Mo3NbTa2 (110) in No. 123, thickness t = 9.0 Å | HISS (remark: doubtful: it includes the strain energy of another functional's geometry) | surface energy γ: 3.06 J m⁻²
Mg2ScSn3 (010) in No. 65, thickness t = 7.1 Å | r2SCAN (remark: doubtful) | work function: 3.97 eV
Al3AuSc2 (10-10) in No. 194, thickness t = 4.6 Å | r2SCAN | near-Fermi-level density of states (DOS, window half-width ≈ 0.2 eV): 0.923 states/eV per atom
Al2As2GaP in No. 71 | PBEsol (remark: without LO-TO splitting) | maximum zone-center phonon frequency (no LO-TO splitting): 286 cm^-1
Ta5W in P4/mmm | LDA | near-Fermi-level density of states (DOS, window half-width ≈ 0.2 eV): 1.117 states/eV per atom
Pt4S5Te3 in Pm | rVV10 | atomic volume: 21.9 Å^3/atom
Ba6IrPt (10-10) in No. 148, thickness t = 11.0 Å | r2SCAN | near-Fermi-level density of states (DOS, window half-width ≈ 0.2 eV): 0.797 states/eV per atom
BNZr2 (001) in No. 63, thickness t = 9.5 Å | r2SCAN | work function: 3.19 eV
OTi in No. 189, Ge(Ti) defect (6-fold site), 1/18 substitution | HSE06 | near-Fermi-level density of states (DOS, window half-width ≈ 0.4 eV): 0.098 states/eV per atom
Al2As3Ga3PSb in No. 5 | PBEsol | effective mass of electrons: 0.07 m_0
Cu3PSe4 in Pmn21, Ag substituting for Cu (site 1 of 2), 1 in 12 | HSE06 (remark: doubtful: it includes the strain energy of another functional's geometry) | energy of substitution: 0.20 eV
CoCu2 in No. 187 | PBEsol (remark: without LO-TO splitting) | maximum zone-center phonon frequency (no LO-TO splitting): 277 cm^-1
LaAsO4 in I41/a, Sn substituting for As, 1 in 4 | PBEsol | energy of substitution: 2.07 eV
Sn2Ta (100) in No. 70, thickness t = 7.0 Å | r2SCAN | surface energy γ: 1.42 J m⁻²
Ba3Fe2O9Pb in No. 164 | r2SCAN | near-Fermi-level density of states (DOS, window half-width ≈ 0.4 eV): 0.115 states/eV per atom | largest atomic spin magnetic moment: 3.376 μB
Pt5SbSn in No. 123 | r2SCAN-L | near-Fermi-level density of states (DOS, window half-width ≈ 0.4 eV): 0.389 states/eV per atom